Computed values

La2SnSe5 in Pbam, No. 55; HSE06; calculated E_g: 0.00 eV [experiment: La2SnSe5 (phase not stated): optical gap 1.65 eV]
RbAgI2 in I-4m2, No. 119; HSE06; unit-cell edge length a: 4.578 Å; length of lattice vector c: 15.33 Å; ρ_calc: 4.620 g/cm3; average nearest-neighbour interatomic distance: 3.119 Å; minimum nearest-neighbour distance: 2.873 Å
ordered Ta0.5Nb0.5WS4 in P-6m2, No. 187, N_S (site 2 of 4), 1 of 24 replaced; r²SCAN+D3(BJ); unit-cell edge length a: 3.235 Å; length of lattice vector c: 24.58 Å; mean dopant-site bond length (CN = 3): 2.015 Å; ΔV_atom/V_atom: -0.503 %
Na2ScTlCl6 in R3, No. 146, neutral Sc_Tl, 40 atoms/cell; r²SCAN; total spin magnetic moment of the cell: 2 Bohr magnetons; maximum site-projected spin moment: 0.684 Bohr magnetons
Ta2WMn in Pmma; LDA (remark: doubtful: it includes the strain energy of another functional's geometry); formation energy: -0.12 eV per atom
Ti3Cu in Pm-3m, No. 221; AM05; DOS near E_F (about ±0.4 eV): 1.494 states/eV per atom
Hf2PdSi2 in Immm, No. 71, (100)-oriented surface, 5.7 Å thick film; LDA; DOS near E_F (about ±0.2 eV): 0.634 states/eV per atom
Cu2CrS4, Au_Cu in a sheet, 1 of 8 replaced; r²SCAN; substitution energy: 1.15 eV
Sr6LiMgPd6 in C2/m, No. 12; HSE06; calculated E_g: 0.00 eV
KEuPdO3 in C2/m, No. 12, (100)-oriented surface, 12.6 Å thick film; HSE06; ionization energy: 3.91 eV
La5Ru3Ga2 in I213, Zn substituting for Ga, 1 in 8; GGA-PBEsol; substitution energy: 0.62 eV
BaAlGeF in P4/nmm, neutral Ba interstitial, 32-atom cell; GGA-PBEsol; calculated HOMO-LUMO gap: 0.000 eV
SrAu2SiSe4 in I222, No. 23, (010)-oriented surface, 7.7 Å thick film; HSE06; calculated E_g: 2.48 eV
Sr3ZnN in Pm-3m, No. 221, neutral v_Zn, 35-atom supercell, referenced to the pure elements; r²SCAN+SOC; energy of formation: 0.42 eV
Ga4NP2As in Cm, No. 8, (010)-oriented surface, 7.4 Å thick film; HSE06; calculated lowest direct bandgap: 2.298 eV
CsRbTlBi in Imm2, No. 44, (010)-oriented surface, 9.4 Å thick film; r²SCAN; ionization energy: 2.24 eV
Pt5NiGeSi2 in I-4m2, No. 119, (100)-oriented surface, 3.9 Å thick film; PBEsol+DMFT; largest screened d-shell local moment in the paramagnetic phase: 0.230 Bohr magnetons; maximum instantaneous local moment of a d shell: 1.007 Bohr magnetons; m*/m_band: 1.246
MnFe6Ga6 in Immm, No. 71, neutral Mn_Ga (6-fold site), 26-atom supercell, referenced to the pure elements; GGA-PBEsol; energy of formation: 1.30 eV
TlFeBr3 in Pnma, (010) surface, 5.7 Å film; HSE06 (remark: doubtful: it includes the strain energy of another functional's geometry); surface energy γ: 0.20 J m-2
Mg3SnSe4 in I-42m, Cu substituting for Sn, 1 in 5; PBEsol+D3 (remark: doubtful: it includes the strain energy of another functional's geometry); substitution energy: 0.45 eV
ScZrRuGa in P4mm, No. 99, (110)-oriented surface, 4.6 Å thick film; GGA-PBEsol; work function φ: 3.87 eV
Te2Se in R3m, Bi substituting for Se, 1 in 16; rVV10; substitution energy: 0.56 eV
LaB7C in P-6m2, No. 187; r²SCAN; volume per atom: 14.7 A^3/atom
RhPdAgIn in F-43m, No. 216, (110)-oriented surface, 6.7 Å thick film; r²SCAN-L; calculated E_g: 0.00 eV
ScAl2 in P6/mmm, No. 191, (11-20)-oriented surface, 6.7 Å thick film; PET-OMat-S (machine-learned potential); surface energy γ: 1.21 J m-2
RuRhCoAl3 in P3m1, No. 156, (11-20)-oriented surface, 4.1 Å thick film; HSE06; magnetic moment: 0.35 Bohr magnetons per atom
SeS in P212121, Cl substituting for Se (site 2 of 2), 1 in 16; LDA; total spin magnetic moment of the cell: 1 Bohr magnetons; maximum site-projected spin moment: 0.438 Bohr magnetons
zinc-blende HgSe in F-43m, Ir substituting for Hg, 1 in 16; M08-HX; calculated largest spacing between adjacent energy levels near the Fermi level: 1.605 eV; calculated HOMO-LUMO gap: 1.605 eV [experiment: undoped HgSe (F-43m): band gap 0.0 eV (zero-gap material)]
HfIrPtNi in Pmmm, No. 47, Au_Pt, 1 of 8 replaced; r²SCAN; substitution energy: 1.05 eV
CdGePAs in Cc, No. 9, S_P, 1 of 8 replaced; LDA (remark: doubtful: it includes the strain energy of another functional's geometry); substitution energy: -0.01 eV
scheelite zirconium germanate, Sn_Ge, 1 of 4 replaced; PET-OMat-S (machine-learned potential); substitution energy: 0.67 eV
VPd5As in P4/mmm, No. 123, Sn_As, 1 of 4 replaced; GGA-PBEsol; substitution energy: 0.13 eV